Compound	System	Theory	Remark	Result
transition state of the gas-phase reaction Mo(N(CH3)2)4 + cyclo[CH2SiH2CH2SiH2] → Mo(CH2SiH2CH2SiH2N(CH3)2)(N(CH3)2)3	singlet path; second reactant: a molecular model of a carbosilane ring of two Si; surface modeled: a low-k organosilicate	ωB97X-D3(BJ)	another of the model's groups binds in the highest saddle, which may lie too low	Si-N distance (forming bond) 1.91 Å; Si-N Mayer bond order (forming bond) 0.69
the first transition state in the aqueous cleavage of the Si-N bond of Si(OH)3-NH2 (a cluster model of silicon nitride) by HF with HCl	3 further explicit waters, etchant at 1 mol/L, its parts already together, associative path; at this point: Si-F forms and H transfer	B3LYP-D4/C-PCM	-	Si-N distance (bond to the leaving group) 1.866 Å; magnitude of the imaginary frequency 211 cm-1; Si-F distance (forming bond) 2.351 Å; angle between the forming bond and the bond to the leaving group 172 degrees
fourth transition state in the aqueous cleavage of the Si-N bond of Si(NH2)3-NH2 (a cluster model of silicon nitride) by water (helped by acetic acid)	3 further explicit waters, etchant at 1 mol/L, associative path; at this point: Si-N breaks	B3LYP-D4/C-PCM	-	Si-N distance (bond to the leaving group) 2.946 Å; magnitude of the imaginary frequency 96 cm-1
third transition state in the aqueous cleavage of the Si-N bond of Si(NH2)3-NH2 (a cluster model of silicon nitride) by HF with H3O⁺	3 further explicit waters, etchant at 1 mol/L, its parts already together, associative path; at this point: 2 H transfers	B3LYP-D4/C-PCM	-	Si-N distance (bond to the leaving group) 1.932 Å; magnitude of the imaginary frequency 842 cm-1
the fourth intermediate in the aqueous cleavage of the Si-N bond of Si(NH2)2F-NHSiH3 (a cluster model of silicon nitride) by HF2⁻	3 further explicit waters, etchant at 1 mol/L, associative path; at this point: adduct	B3LYP-D4/C-PCM	-	Si-N distance (bond to the leaving group) 2.048 Å
second transition state in the aqueous cleavage of the Si-N bond of Si(NH2)2F-NHSiH3 (a cluster model of silicon nitride) by F⁻	no further explicit waters, etchant at 1 mol/L, associative path; at this point: Si-N breaks	B3LYP-D4/C-PCM	-	Si-N distance (bond to the leaving group) 3.100 Å; magnitude of the imaginary frequency 96 cm-1
Si(NH₂)₂(OH)-NHSiH₃ in water	before any attack on the bond shown by the dash	B3LYP-D4/C-PCM	-	Si-N distance (bond to the leaving group) 1.723 Å
gas-phase reaction Si(CH3)3(OCH3) + SiH3NHSiH3 → Si(CH3)3(N(SiH3)2) + CH3OH	second reactant: a molecular model of an imide bridge; surface modeled: silicon nitride	ωB97X-D3(BJ)	-	Si-N distance (new bond in the first product) 1.75 Å; Si-N Mayer bond order (new bond in the first product) 0.99; Hirshfeld charge on the Si at the reaction site in the first product 0.43 e; H-O distance (new bond in the second product) 0.96 Å; H-O Mayer bond order (new bond in the second product) 0.98
transition state 1 of the aqueous reaction in which water, aided by HF, splits the Si–N bond of the Si nitride model cluster Si(OH)₃-NHSiH₃	3 further explicit waters, etchant at 1 mol/L, associative path; at this point: Si-O forms	B3LYP-D4/C-PCM	-	Si-N distance (bond to the leaving group) 1.881 Å; magnitude of the imaginary frequency 118 cm-1; Si-O distance (forming bond) 2.407 Å; angle between the forming bond and the bond to the leaving group 173 degrees
the gas-phase protolysis SiHCl3 + (CH3)2NNH2 → SiHCl2NHN(CH3)2 + HCl	-	ωB97X-D3(BJ)	-	Si-N distance (new bond in the first product) 1.69 Å; Si-N Mayer bond order (new bond in the first product) 1.26; Hirshfeld charge on the Si in the first product 0.37 e; H-Cl distance (new bond in the second product) 1.28 Å; H-Cl Mayer bond order (new bond in the second product) 0.99
third transition state in the aqueous cleavage of the Si-N bond of Si(NH2)3-NHSiH3 (a cluster model of silicon nitride) by H3PO4 with H3O⁺	3 further explicit waters, etchant at 1 mol/L, its parts already together, associative path; at this point: Si-O forms	B3LYP-D4/C-PCM	-	Si-N distance (bond to the leaving group) 1.706 Å; magnitude of the imaginary frequency 61 cm-1; Si-O distance (forming bond) 2.970 Å; angle between the forming bond and the bond to the leaving group 179 degrees
TS for the gas-phase reaction of HN(CH₃)₂ with cyclo[OSiH₂OSiH₂OSiH₂OSiH₂] to give CH₃N(CH₃)SiH₂OSiH₂OSiH₂OSiH₂OH	singlet path; second reactant: a molecular model of a siloxane ring of four Si; surface modeled: silica	ωB97X-D3(BJ)	-	Si-N distance (forming bond) 1.85 Å; Si-N Mayer bond order (forming bond) 0.81
second intermediate in Si–N bond cleavage of Si(NH₂)₃-NHBH₂ (SiBN cluster model) by H₃PO₄ in water	3 further explicit waters, etchant at 1 mol/L, associative path; at this point: adduct	B3LYP-D4/C-PCM	-	Si-N distance (bond to the leaving group) 2.060 Å; Si-O distance (new bond) 1.642 Å; angle between the new bond and the bond to the leaving group 89 degrees
transition state of the gas-phase reaction Si(CH3)3(N(CH3)2) + cyclo[CH2SiH2CH2SiH2] → Si(CH3)3(CH2SiH2CH2SiH2N(CH3)2)	singlet path; second reactant: a molecular model of a carbosilane ring of two Si; surface modeled: a low-k organosilicate	ωB97X-D3(BJ)	-	Si-N distance (forming bond) 1.87 Å; Si-N Mayer bond order (forming bond) 0.73
first intermediate in the aqueous cleavage of the Si-N bond of Si(NH2)F2-NHSiH3 (a cluster model of silicon nitride) by HF with H3O⁺	3 further explicit waters, etchant at 1 mol/L, its parts already together, associative path; at this point: adduct	B3LYP-D4/C-PCM	-	Si-N distance (bond to the leaving group) 1.704 Å; Si-O distance (new bond) 1.723 Å; angle between the new bond and the bond to the leaving group 124 degrees
first transition state for cleavage of the Si-N bond in the silicon nitride cluster model Si(NH₂)₃-NHSiH₃ by aqueous H₂F₃⁻	3 further explicit waters, etchant at 1 mol/L, associative path; at this point: Si-F forms	B3LYP-D4/C-PCM	-	Si-N distance (bond to the leaving group) 1.709 Å; magnitude of the imaginary frequency 124 cm-1; Si-F distance (forming bond) 2.308 Å; angle between the forming bond and the bond to the leaving group 78 degrees